According to one-shot HSE06 on r2SCAN+rVV10 orbitals and geometries, a free-standing (111) film of 6 cation layers cut from polar orthorhombic (Pca21) Hf0.5Zr0.5O2 (polar axis c, Hf and Zr in alternate planes, bare) (remark: not checked against measurements; the k-mesh can miss a band edge) has an ionization energy at the positive polar face of 5.65 eV, an IP (P⁻ surface) of 7.95 eV, an electron affinity (positive polarization face) of 2.03 eV, an electron affinity (negative polarization face) of 4.34 eV and a theoretical bandgap (counting any surface states) of 3.61 eV.

According to r2SCAN+rVV10, a free-standing ZrO2 slab (parent phase: tetragonal P42/nmc, orientation: (101), cation layers: 6) (clean (1×2) slab, indexed to a 3.6 Å × 3.6 Å × 5.2 Å cell) (remark: the same calculation in HSE06 missed its lab check; the k-mesh can miss a band edge) has an ionisation energy I from bulk E_v (mean of top and bottom faces) of 7.53 eV.

At the HSE06 on r2SCAN+rVV10 geometries level, a nonpolar o-phase (Pbcn) HfO2 (010) film with 4 layers of metal ions and vacuum on both sides (Miller indices referred to a 4.9 × 5.7 × 5.2 Å cell, clean surface) (remark: not checked against measurements; the k-mesh can miss a band edge) shows a mean IE of the two faces of 8.03 eV, an E_vac − E_CBM averaged over both faces of 2.29 eV and a theoretical bandgap (counting any surface states) of 5.75 eV.